{"compound": "SnSi4Ge11", "space_group": "Pm, no. 6", "method": "r2SCAN meta-GGA", "energy relative to the composition-weighted average of Sn5Ge11 and Si5Ge11 in their Pm forms [meV/atom]": 11.77}
{"compound": "Sn2Si3Ge11", "space_group": "Pm, no. 6", "method": "DFT (PBEsol)", "energy relative to the composition-weighted average of Sn5Ge11 and Si5Ge11 in their Pm forms [meV/atom]": 20.35}